Simulation summary

Compound	Space group	Case	Theory	Wavenumber of the lowest-lying optical phonon at the Brillouin zone centre (negative if imaginary) [cm^-1]
Ti2GaGe3	Amm2	+2.4% biaxial strain in the (001) plane, other dimensions held	DFT-r2SCAN	92.95